| Compound | Space group | Case | Theory | Result |
|---|---|---|---|---|
| GeAsSe | C2/m | - | rev-vdW-DF2 | formation energy from the elements -0.1 eV atom⁻¹ |
| CsHg3Bi(131) surface | Cmcm | - | r2SCAN+rVV10 | work function φ 3.5 eV |
| Ni6ZnSb(110) surface | Fm-3m | - | DFT (r2SCAN) | surface energy γ 1.9 J/m^2 |
| Mg4Se3S | R3m | - | r2SCAN+rVV10 | maximum electromechanical coupling coefficient k_t² 1.8 %; maximum longitudinal piezoelectric coefficient d33 5.6 pC/N; maximum longitudinal piezoelectric stress coefficient 0.31 C/m2; maximum effective transverse piezoelectric coefficient e31,f 0.27 C/m2; piezoelectric voltage coefficient g33 along the direction of its maximum 92.9 mV m/N; max. harvester FoM e31,f²/ε 1.3 GPa |
| Cu2CoO4 | Fd-3m | - | r2SCAN+U | Debye velocity vD 3.71 km s⁻¹; fastest elastic wave speed in any crystal direction 7.10 km s⁻¹; slowest speed of sound in any crystal direction 2.74 km s⁻¹; polycrystalline acoustic impedance 40.0 MRayl; κ_min (Cahill, 300 K) 1.29 W m-1 K-1 |
| Ba3In2O5Te | P4/mmm | - | DFT (r2SCAN) | formation energy from the elements -2.3 eV atom⁻¹ |
| Fe3Co4Ga | P4/mmm | - | r2SCAN+DMFT at 600 K with a fixed double counting | relative change in resistivity for a tenfold reduction in the assumed scattering rate 6 %; DMFT-calculated S²/ρ in the PM phase at 600 K 0.5 μW/(cm K²); paramagnetic DMFT electronic thermal conductivity at 600 K 11.6 W m-1 K-1 |
| ScNbGaC | P-6m2 | - | linear response in r2SCAN | dimensionless e-ph coupling constant 0.33 |
| Ba3Si2As4 | C2/c | - | r2SCAN with independent particles and HSE06's gap | spread of the absorption onset energy E_onset between polarisations 0.19 eV; electronic contribution to the relative permittivity at the independent-particle level 8.70; photovoltaic efficiency limit for an absorber thickness of 500 nm 23.5 %; α at λ = 589 nm 10.53 per μm |
| BaAu2SnS4 | I222 | - | r2SCAN+rVV10 | κL along the highest-κ direction at room temperature (r2SCAN, BTE) 1.69 W m-1 K-1 |
| AgCd2AlS4 | Pmn2_1 | temperature: 300 | Boltzmann equation in r2SCAN | BTE-calculated mean phonon thermal conductivity κph at room temperature using the r²SCAN functional 1.87 W m-1 K-1; smallest principal value of the lattice thermal conductivity tensor at room temperature from the Boltzmann transport equation with r²SCAN 1.72 W m-1 K-1; max-to-min anisotropy ratio of the phonon thermal conductivity at room temperature from r²SCAN BTE calculations 1.20; average frequency-normalised phonon linewidth at room temperature (Boltzmann transport, r2SCAN) 2.80 %; off-diagonal fraction κOD/κL at room temperature (BTE, r2SCAN) 5.81 % |
| Ho2S | Pnma | - | DFT (r2SCAN) | density 7.91 g/cm³; D(EF) 0.31 per eV per atom |